crystal & space group & case & theory & remark & result \\
\hline
Li-Ti-Ir compound LiTi₂Ir₃ & P4/mmm & - & r²SCAN & - & N(E) within ~0.2 eV of E_F 0.322 states/eV per atom \\
ordered Ga₀.₇₅Al₀.₂₅Sb & Cm & - & LDA & - & computed electronic band gap 0.0 eV \\
niobium tungsten silicide (NbW₂Si₆) & C222 & - & HSE & - & mean atomic volume 14 Å³ per atom \\
CdAl₄Sb₄S & R3m & - & HISS & - & effective mass of electrons 0.20 m_e \\
ordered Cd₀.₅Zn₀.₅S₀.₇₅Se₀.₂₅ & Amm2 & - & r²SCAN & - & directionally averaged hole effective mass (harmonic mean) 0.370 m_e \\
GeIBr₂ & C2/m & under 4 GPa & optB88-vdW & - & mean atomic volume 31 Å³ per atom \\
C15 YNi₂ & - & lattice taken from CmNi2 & r²SCAN & without LO-TO splitting & highest-frequency Γ mode without LO–TO splitting 246 cm⁻¹ \\
lithium uranium oxide (Li₃UO₄) & I4/mmm & uniaxial strain ∥ [100]: +3% & HISS & - & mean atomic volume 11 Å³ per atom \\